Compound	System	Functional	Remark	Isotropic ¹¹⁵In HFCC [MHz]	Smallest-magnitude principal value of the ¹¹⁵In hyperfine tensor [MHz]	Intermediate-magnitude principal value of the ¹¹⁵In hyperfine tensor [MHz]	Strongest principal hyperfine coupling to the indium-115 nucleus [MHz]
amorphous InGaZnO4 cooled from the melt at 270 K/ps	In atom (neighbours O at 2.13, 2.14, 2.14, 2.15, 2.39 and 2.57 Å; nearest metal Ga at 3.00 Å; 4.71 Å from the defect) at an O vacancy (charge +1; the missing O was bonded to 1 Ga and 2 Zn; nearest metals Ga at 1.6 Å, Zn at 2.0 Å, Zn at 2.4 Å, Ga at 2.7 Å and Ga at 2.7 Å)	HSE06 on r²SCAN geometries	not checked against measurements; a learned potential made the glass; this method's Ga and In couplings were 30 to 70% too small in two measured radicals; the isotropic part lacks core polarization; this form is never the stable one in HSE06	47.6	46.5	46.5	49.7
amorphous In-Ga-Zn-O (In:Ga:Zn = 1:1:4)	In atom (neighbours O at 2.07, 2.12, 2.20, 2.25, 2.39 and 2.57 Å; nearest metal Zn at 3.11 Å; 3.91 Å from the defect) at an O vacancy holding two H (charge +1; as two H on metals; the missing O was bonded to 2 In and 2 Zn; nearest metals Zn at 2.0 Å, In at 2.0 Å, Zn at 2.2 Å, In at 2.9 Å and Ga at 3.0 Å)	r²SCAN	a learned potential made the glass; the structure isn't a minimum in HSE06; this method's Ga and In couplings were 30 to 70% too small in two measured radicals; the isotropic part lacks core polarization; this form is never the stable one in HSE06	-42.0	-40.7	-42.2	-43.0
amorphous In-Ga-Zn oxide (In:Ga:Zn = 2:1:1)	In atom (neighbours O at 2.08, 2.08, 2.18, 2.18 and 2.55 Å; nearest metal Zn at 3.18 Å; 4.01 Å from the defect) at an O vacancy (charge +1; the missing O was bonded to 3 In and 1 Ga; nearest metals In at 1.9 Å, In at 2.0 Å, Ga at 2.4 Å, In at 2.8 Å and Zn at 3.3 Å)	HSE06 on r²SCAN geometries	not checked against measurements; a learned potential made the glass; it may ionize in a larger cell; this method's Ga and In couplings were 30 to 70% too small in two measured radicals; the isotropic part lacks core polarization; this form is never the stable one in HSE06	88.0	86.0	86.0	91.0
amorphous oxide of In and Ga in the atomic ratio 1:1	In atom (neighbours O at 2.04, 2.06, 2.13, 2.18 and 2.27 Å; nearest metal Ga at 3.01 Å; 5.11 Å from the defect) at an O vacancy (charge +1; the missing O was bonded to 2 In and 1 Ga; nearest metals In at 2.0 Å, Ga at 3.1 Å, In at 3.1 Å, Ga at 3.2 Å and Ga at 3.2 Å)	HSE06 on r²SCAN geometries	not checked against measurements; a learned potential made the glass; this method's Ga and In couplings were 30 to 70% too small in two measured radicals; the isotropic part lacks core polarization; this form is never the stable one in HSE06	113	110	110	120
amorphous In-Ga-Zn-O (In:Ga:Zn = 4:1:1)	In atom (neighbours O at 2.05, 2.06, 2.06 and 2.32 Å; H at 2.35 Å; nearest metal Ga at 3.15 Å; 2.35 Å from the defect) at an O vacancy holding one H (charge 0; as H on metal; the missing O was bonded to 3 In and 1 Ga; nearest metals In at 2.1 Å, In at 2.4 Å, Ga at 2.6 Å, In at 3.0 Å and In at 3.0 Å)	HSE06 on r²SCAN geometries	not checked against measurements; a learned potential made the glass; this method's Ga and In couplings were 30 to 70% too small in two measured radicals; the isotropic part lacks core polarization; this form is never the stable one in HSE06	349	306	309	433
amorphous In-Ga-Zn-O (In:Ga:Zn = 1:3:2)	In atom (neighbours O at 2.06, 2.06, 2.07, 2.23 and 2.38 Å; nearest metal Ga at 3.05 Å; 3.43 Å from the defect) at an O vacancy (charge +1; the missing O was bonded to 1 In, 1 Ga and 1 Zn; nearest metals Ga at 1.7 Å, Zn at 2.0 Å, In at 2.5 Å, Ga at 3.1 Å and In at 3.4 Å)	HSE06 on r²SCAN geometries	not checked against measurements; a learned potential made the glass; this method's Ga and In couplings were 30 to 70% too small in two measured radicals; the isotropic part lacks core polarization; this form is never the stable one in HSE06	-20.7	-18.6	-21.4	-22.0
amorphous oxide of In and Ga in the atomic ratio 1:5	In atom (neighbours O at 2.12, 2.14, 2.17, 2.24 and 2.45 Å; nearest metal Ga at 3.09 Å; 2.21 Å from the defect) with the most spin in its sphere at an O vacancy (charge +1; the missing O was bonded to 2 In and 2 Ga; nearest metals Ga at 2.1 Å, In at 2.2 Å, In at 2.2 Å, Ga at 2.6 Å and Ga at 3.1 Å)	HSE06 on r²SCAN geometries	not checked against measurements; a learned potential made the glass; this method's Ga and In couplings were 30 to 70% too small in two measured radicals; the isotropic part lacks core polarization; this form is never the stable one in HSE06	2086	2043	2045	2170
amorphous In-Ga-Zn-O (In:Ga:Zn = 1:1:2)	In atom (neighbours O at 2.13, 2.13, 2.16, 2.17 and 2.21 Å; nearest metal Zn at 2.95 Å; 6.56 Å from the defect) at an O vacancy holding one H (charge 0; as H on metal; the missing O was bonded to 1 In and 2 Zn; nearest metals Zn at 1.8 Å, Zn at 2.2 Å, Zn at 2.8 Å, In at 3.0 Å and Zn at 3.3 Å)	LAK on r²SCAN geometries	not checked against measurements; a learned potential made the glass; it may ionize in a larger cell; the isotropic part lacks core polarization; this form is never the stable one in HSE06	111	110	110	112
amorphous In-Ga-Zn-O (In:Ga:Zn = 2:1:2)	In atom (neighbours O at 1.99, 2.02, 2.10 and 2.10 Å; nearest metal Zn at 3.17 Å; 3.18 Å from the defect) at interstitial H (charge 0; as H on metal; nearest metals Zn at 1.7 Å, Zn at 2.8 Å, Ga at 2.9 Å, In at 3.2 Å and In at 3.3 Å)	r²SCAN	a learned potential made the glass; the structure isn't a minimum in HSE06; this method's Ga and In couplings were 30 to 70% too small in two measured radicals; the isotropic part lacks core polarization; this form is never the stable one in HSE06	-20.1	-19.1	-20.0	-21.2
amorphous oxide of In and Zn in the atomic ratio 2:1	In atom (neighbours O at 2.12, 2.14, 2.15, 2.32, 2.40 and 2.45 Å; nearest metal Zn at 2.94 Å; 4.39 Å from the defect) at an O vacancy (charge +1; the missing O was bonded to 3 In; nearest metals In at 2.0 Å, In at 2.1 Å, In at 2.9 Å, In at 3.2 Å and In at 3.7 Å)	HSE06 on r²SCAN geometries	not checked against measurements; a learned potential made the glass; it may ionize in a larger cell; this method's Ga and In couplings were 30 to 70% too small in two measured radicals; the isotropic part lacks core polarization; this form is never the stable one in HSE06	136	134	135	138
amorphous In-Ga-Zn-O (In:Ga:Zn = 5:1:6)	In atom (neighbours O at 2.11, 2.13, 2.14, 2.14 and 2.33 Å; nearest metal Zn at 3.02 Å; 5.2 Å from the defect) at an O vacancy (charge +1; the missing O was bonded to 2 In and 1 Ga; nearest metals Ga at 1.6 Å, In at 2.0 Å, Zn at 3.2 Å, Zn at 3.3 Å and In at 3.3 Å)	r²SCAN	not checked against measurements; a learned potential made the glass; this method's Ga and In couplings were 30 to 70% too small in two measured radicals; the isotropic part lacks core polarization; this form is never the stable one in HSE06	19.9	17.3	17.8	24.6
amorphous oxide of In and Ga in the atomic ratio 3:1	In atom (neighbours O at 2.11, 2.14, 2.16 and 2.21 Å; nearest metal In at 2.90 Å; 2.14 Å from the defect) with the most spin in its sphere at an O vacancy holding one H (charge 0; as H on metal; the missing O was bonded to 2 In and 1 Ga; nearest metals In at 2.0 Å, In at 2.1 Å, In at 3.4 Å, In at 3.5 Å and In at 3.7 Å)	HSE06 on r²SCAN geometries	not checked against measurements; a learned potential made the glass; this method's Ga and In couplings were 30 to 70% too small in two measured radicals; the isotropic part lacks core polarization; this form is never the stable one in HSE06	2695	2620	2623	2840
amorphous In-Ga-Zn oxide (In:Ga:Zn = 3:1:1)	In atom (neighbours O at 2.13, 2.13, 2.16, 2.22, 2.23 and 2.28 Å; nearest metal Zn at 3.03 Å; 5.09 Å from the defect) at an O vacancy (charge +1; the missing O was bonded to 4 In; nearest metals In at 1.9 Å, In at 2.1 Å, In at 2.3 Å, In at 2.8 Å and Zn at 3.8 Å)	HSE06 on r²SCAN geometries	not checked against measurements; a learned potential made the glass; the structure isn't a minimum in HSE06; this method's Ga and In couplings were 30 to 70% too small in two measured radicals; the isotropic part lacks core polarization; this form is never the stable one in HSE06	63.0	60.4	60.4	68.3
amorphous In-Ga-Zn-O (In:Ga:Zn = 4:2:3)	In atom (neighbours O at 2.06, 2.13, 2.20, 2.26 and 2.33 Å; nearest metal Zn at 3.05 Å; 2.18 Å from the defect) with the most spin in its sphere at an O vacancy (charge +1; the missing O was bonded to 4 In; nearest metals In at 2.2 Å, In at 2.3 Å, In at 2.4 Å, In at 2.5 Å and In at 3.2 Å)	LAK on r²SCAN geometries	not checked against measurements; a learned potential made the glass; it may ionize in a larger cell; the isotropic part lacks core polarization; this form is never the stable one in HSE06	1167	1140	1140	1223